We ran HSEsol on a (001)-oriented surface of epsilon-Cu3Sn (Pmmn) (d_slab = 14.3 Å) (remark: doubtful: it includes the strain energy of another functional's geometry) and found that its E_surf is 1.10 J/m2.
When a (100)-oriented surface of scandium orthotantalate (Pmn2_1) (d_slab = 3.9 Å) is calculated with rMS-RPBEl (remark: doubtful: it includes the strain energy of another functional's geometry), the E_surf is 0.36 J/m2.
When a (110)-oriented surface of Nb4Mn5Al (P4/mmm) (d_slab = 8.6 Å) is calculated with MACE-MPA-0 (machine-learned potential), the E_surf is 1.89 J/m2.
We ran PBEsol+D3 on the (100) surface of In3P2As (C2) (6.3 Å film) (remark: doubtful: it includes the strain energy of another functional's geometry) and found that its E_surf is 0.86 J/m2.
We ran r2SCAN on a (110)-oriented surface of Mg5Pd4Sn (P4/mmm) (d_slab = 6.6 Å) and found that its E_surf is 1.08 J/m2.
When the (101) surface of Zr4NiGa (P4/mcc) (6.1 Å film) is calculated with HSE06 (remark: doubtful: it includes the strain energy of another functional's geometry), the E_surf is 1.77 J/m2.
We ran rigid-ion Morse (force field) on a (001)-oriented surface of nickel metasilicate (C2/c) (d_slab = 9.7 Å) (remark: doubtful: the cells may differ in a second way, such as a distortion that only some of them made, so their differences needn't come from the stated change) and found that its E_surf is 1.59 J/m2.
When a (110)-oriented surface of TaW (Fd-3m) (d_slab = 9.1 Å) is calculated with HSE06 (remark: doubtful: it includes the strain energy of another functional's geometry), the E_surf is 3.12 J/m2.